DFT results

Pt1 S1 Se3 Ti1 (Pm, no. 6), +1.5% biaxial strain in the (100) plane; r2SCAN+D3(BJ); energy relative to the unstrained cell 4.469 meV/atom; mean in-plane stress, positive in tension 2.230 GPa